hexagonal zirconium selenide Zr₂Se in P6₃/mmc, +1% biaxial strain in the (11-20) plane
functional: TM
calculated band gap E_g: 0.00 eV

hexagonal rubidium zinc phosphide RbZnP in P6̄m2
functional: DFT (PBEsol)
remark: doubtful
one-third of the trace of the high-frequency dielectric tensor: 8.147
mean long-wavelength refractive index: 2.854

Pb4CdS3Se2 in I4mm
functional: DD-r2SCANH
calculated band gap E_g: 0.84 eV

tetragonal ordered AlAs₀.₅Sb₀.₅ in P4̄m2, +1.2% biaxial strain in the (001) plane
functional: r2SCAN meta-GGA
cell volume per atom: 26.4 Å^3/atom

tetragonal Y-Au-Zn compound Y₃Au₂Zn in P4/mmm
functional: r2SCAN meta-GGA
electronic DOS in a window of about ±0.4 eV centered on the Fermi energy: 0.612 states/eV per atom

Cu2HgPbS4 in I-42m
functional: HSE06 hybrid DFT
cell volume per atom: 22.3 Å^3/atom

monoclinic tin lead oxide SnPb₂O₆ in C2/m
functional: r2SCAN meta-GGA
enthalpy of formation: -1.21 eV atom⁻¹

fluorite-type AuIn₂, +1.5% uniaxial strain along [110], other dimensions held
functional: DFT (PBEsol)
electronic DOS in a window of about ±0.2 eV centered on the Fermi energy: 0.347 states/eV per atom
mean Fermi velocity ⟨v_F⟩: 11.51 10⁵ m/s
E_strained − E_unstrained: 1.144 meV/atom
tension-positive uniaxial stress: 1.261 GPa

rhombohedral ScFBrI in R3m
functional: r2SCAN+D3(BJ)
cell volume per atom: 23.2 Å^3/atom

Hg4Se3Te in P3m1
functional: PET-MAD-S 1.6 (machine-learned potential)
remark: without LO-TO splitting
highest Γ-point phonon frequency: 174 1/cm

cubic Pd-Ni-Sn compound Pd₂NiSn in Fm3̄m
functional: r2SCAN meta-GGA
cell volume per atom: 15.1 Å^3/atom

BeHgS2 in I-42d
functional: DFT (PBEsol)
hole conductivity effective mass (directional harmonic mean): 0.472 m_0
G_VRH: 34.08 GPa
Young's modulus (Voigt–Reuss–Hill average): 89.16 GPa
ΔE (vs. P4̄m2 phase): -51.29 meV/atom
polycrystalline Poisson's ratio ν (Hill average): 0.308